DFT results

* gaseous AlMe3, name: trimethylaluminium (TMA): ωB97X-D3(BJ) ZPE correction 2.892 eV
* gaseous GaF2I, name: difluoroiodogallium: ωB97X-D3(BJ) ZPE correction 0.135 eV
* gaseous FeI(CO), name: carbonyliodoiron: ωB97X-D3(BJ) ZPE correction 0.224 eV, lowest normal-mode frequency (harmonic) 26 cm-1, highest harmonic frequency ω_max 2141 cm-1
* gaseous Si(CH2tBu)(OMe)3⁺, doublet, cation of: trimethoxy(neopentyl)silane: ωB97X-D3(BJ) ZPE correction 7.604 eV